According to r2SCAN+rVV10, Cr1 Sb2 Se4 (C2/m, #12) has an abs(m_spin) on Cr (SOC) of 3.44 μB and a net spin magnetisation including spin-orbit coupling of 3.99 μB per formula unit.

According to DFT-r2SCAN, Yb(HF)(BF4)2F (P21/m) has an energy above hull (E_hull) of 0.0 meV/atom, an E_coh of 4.99 eV per atom, a crystal density of 4.22 g cm⁻³ and a formation enthalpy with spin-orbit coupling of -3.171 eV per atom.

At the r2SCAN+rVV10 level, As3 Bi1 Ga4 (P-43m, #215) shows an average Bader volume per Ga atom of 18.0 Å3, an average Bader volume per Bi atom of 35.8 Å3 and an average Bader volume per As atom of 29.6 Å3.

According to r2SCAN+U shifted to the HSE06 gap, KBaVF6 (P3m1) has a refractive index for 589 nm light polarised normal to the c axis of 1.56 and a refractive index at 589 nm for light polarized along c of 1.53.